Task: estimate the optB86b-vdW result for a WSe2 multilayer of 5 layers stacked AbA CaC AcA BaB AbA (stacking written from the bottom layer up, anion sites capitalized) (remark: not checked against measurements; sensitive to the choice of valence shells).
Answer: interlayer binding energy Eb per interface 25.13 meV/Å^2